Calculated properties

Within GGA-PBEsol, the point defect Pb_Mo in ordered W₀.₈Mo₀.₂ (#87) (1-in-5 replacement) is found to have a density of electronic states g(E) within roughly 0.4 eV on either side of the Fermi level of 0.497 states/eV per atom.

The (010) facet of double perovskite Ca₂MgWO₆ (5.6 Å thin film) was studied in HSE06 hybrid DFT, where its electron affinity (EA) equals 1.53 eV.

ScNiSn (#216) was studied in PET-OMat-S (machine-learned potential) (remark: without LO-TO splitting), where its highest optical phonon frequency at Γ equals 210 cm-1.

Cd₃Zn₃Se₅Te (#8) was studied in DFT-LDA, where its theoretical maximum gap around the Fermi energy equals 0.606 eV and its theoretical gap between the highest occupied and lowest unoccupied levels equals 0.606 eV.

The (010) facet of Ta₃WMo (#12) (6.8 Å thin film) was studied in SevenNet-0 (machine-learned potential), where its specific surface energy equals 2.79 J m-2.

The (10-10) facet of PtAg₅ (#189) (12.8 Å thin film) was studied in r2SCAN meta-GGA, where its work function Φ equals 4.26 eV.

Within HSEsol, the (110) facet of CaSn₂S₃ (#139) (8.6 Å thin film) is found to have a theoretical lowest direct band-gap energy E_dir of 1.138 eV.

Within HSE06 hybrid DFT, the (010) facet of BaPd₂SnSb (#11) (4.7 Å thin film) is found to have a density of electronic states g(E) within roughly 0.2 eV on either side of the Fermi level of 0.597 states/eV per atom.

Within HSE06 hybrid DFT, the (100) facet of YScTe (#129) (8.4 Å thin film) is found to have a work function Φ of 3.45 eV.

The (110) facet of MnCo₄Al₅ (#123) (4.0 Å thin film) was studied in GGA-PBEsol, where its mean NN distance equals 2.448 Å, its distance between the top and bottom atomic planes of the slab equals 2.416 Å and its minimum atomic pair distance r_min equals 2.416 Å.

Within GGA-PBEsol, the (11-20) facet of InSn₃ (#187) (6.6 Å thin film) is found to have a mean NN distance of 3.074 Å, a distance between the top and bottom atomic planes of the slab of 4.783 Å and a minimum atomic pair distance r_min of 3.045 Å.

Within r²SCAN+rVV10, the (11-20) surface of TaFeB4 (P6/mmm) (4.6 Å film) (remark: doubtful: the cells may be in different spin or electronic states, so their differences needn't come from the stated change) is found to have a work function Φ of 5.04 eV.

A sheet of InSbSe (#6) (1L) was studied in HISS (remark: doubtful), where its electron affinity (EA) equals 3.55 eV.

Within HISS, a (0001) film of BaPb3 (about 14 Å thick) is found to have a theoretical band gap of 0.00 eV.

Within PET-MAD-S 1.6 (machine-learned potential), the (11-20) surface of SrAgIn2 (R-3m) (4.7 Å film) is found to have a specific surface energy of 0.70 J m-2.

The (11-20) facet of Na₂LiCoH₆ (#164) (7.5 Å thin film) was studied in DFT-LDA, where its VBM depth below vacuum equals 4.19 eV.

Rh3Co7 (P-6m2) was studied in optB88-vdW (remark: doubtful: it includes the strain energy of another functional's geometry), where its heat of formation equals 0.07 eV per atom.

The point defect Se_Br in SnZrBr₆ (#148) (1-in-24 replacement) was studied in GGA-PBEsol (remark: doubtful: the moment doesn't fit the electron count, so bands are partly filled on this k-mesh), where its theoretical maximum gap around the Fermi energy equals 0.944 eV and its theoretical gap between the highest occupied and lowest unoccupied levels equals 0.000 eV.

Within r²SCAN+D3(BJ), Hf₂ZrTi₂S₁₀ (#12) is found to have a V/N of 21.0 Å^3/atom.

Within DFT-LDA, the neutral point defect Va_Te (site 3 of 5) in Ge₈SSe₂Te₅ (#1) (supercell of 48 atoms) is found to have a theoretical gap between the highest occupied and lowest unoccupied levels of 0.100 eV.

The (11-20) facet of ordered Zr₀.₇₅Ti₀.₂₅As (#156) (5.6 Å thin film) was studied in r2SCAN meta-GGA, where its density of electronic states g(E) within roughly 0.2 eV on either side of the Fermi level equals 0.475 states/eV per atom.

Within GGA-PBEsol, the point defect Ru_Mn in G-phase MnAl₁₂ (1-in-4 replacement) is found to have a density of electronic states g(E) within roughly 0.4 eV on either side of the Fermi level of 0.295 states/eV per atom.

Within HSE06 hybrid DFT, Al substituting for Cd in Na6CdGe2 (C2/m) (1 in 4) is found to have a density of electronic states g(E) within roughly 0.4 eV on either side of the Fermi level of 0.182 states/eV per atom.

BaAu₂Sn (#166) was studied in GGA-PBEsol, where its heat of formation equals -0.56 eV per atom.